DFT results

- FeCoSi, (010) film, slab thickness of about 7 Å: HSE net magnetization 1.4 Bohr magnetons per atom
- tetragonal Ce₂Fe₂O₃S₂ (I4/mmm): HSE (remark: doubtful) net magnetization 0.7 Bohr magnetons per atom
- L21 CrCo₂Ge, (110) surface plane, 6.0 Å slab: GGA-PBEsol net magnetization 0.6 Bohr magnetons per atom
- Ag2RhAu (Cmmm): GGA-PBEsol net magnetization 0.1 Bohr magnetons per atom
- Co3Pt (I4/mmm), (100) surface, 5.4 Å film: r²SCAN net magnetization 1.6 Bohr magnetons per atom
- tetragonal CsK₂OsO₄ (I4̄m2): r²SCAN net magnetization 0.1 Bohr magnetons per atom
- tetragonal CoPdNi₂ (I4̄m2), (100) surface plane, 8.9 Å slab: r²SCAN net magnetization 1.0 Bohr magnetons per atom
- tetragonal Ni₄Zn (I4/m), (110) surface plane, 7.8 Å slab: vdW-DF2 net magnetization 0.3 Bohr magnetons per atom
- monoclinic SrAgCrTe₃ (P2₁/m), (010) surface plane, 6.3 Å slab: LDA net magnetization 0.5 Bohr magnetons per atom
- tetragonal Sc₄FeGa₃ (P4/mmm), (110) surface plane, 6.8 Å slab: HSE net magnetization 0.1 Bohr magnetons per atom
- monoclinic V₂Sn₃Se₁₀ (C2/m), sheet, layer count 1: HSE12s net magnetization 0.2 Bohr magnetons per atom
- monoclinic MnS₆F₂ (C2/m): r2SCAN+rVV10 (remark: not the ground state) net magnetization 0.6 Bohr magnetons per atom
- CoNi2Zn (P4/mmm): optPBE-vdW net magnetization 0.6 Bohr magnetons per atom
- orthorhombic Ti₂VO₆ (Pnnm): GGA-PBEsol net magnetization 0.1 Bohr magnetons per atom
- hexagonal MnSe (P6₃/mmc), (112̄0) surface plane, 7.5 Å slab: GGA-PBEsol (remark: not the ground state) net magnetization 2.0 Bohr magnetons per atom
- orthorhombic VOBr₂ (Immm), sheet, 2 ML: LDA net magnetization 0.2 Bohr magnetons per atom
- tetragonal Fe₃Pd₅ (P4/mmm), (110) surface plane, 5.7 Å slab: HSEsol net magnetization 1.5 Bohr magnetons per atom
- Co3Zn (P-6m2), (11-20) surface, 3.8 Å film: r2SCAN+rVV10 net magnetization 1.4 Bohr magnetons per atom
- tetragonal ZrMnGe₂ (P4/nmm), (100) surface plane, 11.2 Å slab: HSE net magnetization 0.9 Bohr magnetons per atom
- monoclinic MnAg₄Pt₄ (Cm): r²SCAN net magnetization 0.5 Bohr magnetons per atom
- rhombohedral Fe₄Ni (R3̄m), (101̄1) surface plane, 6.3 Å slab: BEEF-vdW net magnetization 2.3 Bohr magnetons per atom
- tetragonal Rh₃CoGa₄ (P4/mmm): GGA-PBEsol net magnetization 0.1 Bohr magnetons per atom
- hexagonal FeCo₇ (P6̄m2), (112̄0) surface plane, 4.9 Å slab: GGA-PBEsol net magnetization 1.9 Bohr magnetons per atom
- TiCo5 (Cmmm), (100) surface, 7.0 Å film: GGA-PBEsol (remark: doubtful) net magnetization 1.0 Bohr magnetons per atom
- orthorhombic CrCoP (Pnma), (001) surface plane, 13.1 Å slab: TM net magnetization 0.6 Bohr magnetons per atom
- Mn3Ga (P63/mmc): HSE12s (remark: not the ground state; doubtful: the cells may be in different spin or electronic states, so their differences needn't come from the stated change) net magnetization 2.8 Bohr magnetons per atom [experiment: Mn3Ga (D022, I4/mmm): saturation moment per atom 0.26 μB]
- NbFeNi2 (I4/mmm), (100) surface, 5.4 Å film: PBEsol+SOC net magnetization 0.5 Bohr magnetons per atom
- monoclinic Zn₂Cr₃O₈ (C2/m), (100) surface plane, 4.7 Å slab: rMS-RPBEl net magnetization 0.5 Bohr magnetons per atom
- orthorhombic MgNi₅ (Cmmm), (010) surface plane, 10.7 Å slab: HSE (remark: doubtful: the run may have ended in a false, metastable or unconverged electronic or spin state) net magnetization 0.6 Bohr magnetons per atom
- rhombohedral NdAlH₆ (R3̄m): SCAN+rVV10 net magnetization 0.4 Bohr magnetons per atom
- monoclinic Hf₂Zr₂VN₅ (C2/m), (100) surface plane, 13.7 Å slab: GGA-PBEsol net magnetization 0.0 Bohr magnetons per atom
- hexagonal CsVI₃ (P6₃/mmc), (101̄0) surface plane, 20.7 Å slab: HSE12 (remark: not the ground state) net magnetization 0.6 Bohr magnetons per atom